Calculated properties

Co3Pb2S2 [R-3m] | optB88-vdW | D(E) averaged from about 0.2 eV below to about 0.2 eV above EF: 0.649 states/eV per atom | spin polarisation of the electronic states near the Fermi level: 47.24 % | largest local magnetic moment (spin contribution): 0.348 μB